r2SCAN predicts that an interstitial cobalt atom in FeSi-type RuSi (remark: this charge state isn't settled) has a Bader charge of the Co atom in charge state 0 of -1.30 e.
r2SCAN gives a cobalt dopant on a silicon site in GeSi3 (P-4m2) (ordered alloy, Wyckoff position 1c coordinated by 4 Si atoms at 2.36 Å on average) (remark: this charge state isn't settled; may be far off, from a poor partition) a Bader charge of the Co atom in charge state -1 of -0.72 e.
r2SCAN gives interstitial Co in rutile SnO2 (P42/mnm) a Bader charge of the Co atom in charge state +3 of 1.41 e and a Bader charge of the Co atom in charge state +2 of 1.26 e.
r2SCAN gives a cobalt dopant on an aluminum site in rhombohedral AlF3 a Bader charge of the Co atom in charge state 0 of 2.03 e and a Bader charge of the Co atom in charge state -1 of 1.57 e.